[r²SCAN+rVV10] L21 Co2TaGa: shear modulus of elasticity = 110 GPa, Young's modulus = 283 GPa
[DFT-r2SCAN] ZrV2Se4 [C2/m]: shear modulus of elasticity = 42 GPa, Young's modulus = 104 GPa